| compound | theory | remark | Allen–Feldman thermal conductivity κ<sub>AF</sub> at T = 600 K [W m⁻¹ K⁻¹] |
|---|---|---|---|
| a-Si–C–H (13 at.% Si, 65 at.% C and 22 at.% H, mass density 2.106 g cm⁻³) | r²SCAN+rVV10 | a learned potential made the glass; this method failed its lab check; its conductivities tend to be low | 1.34 |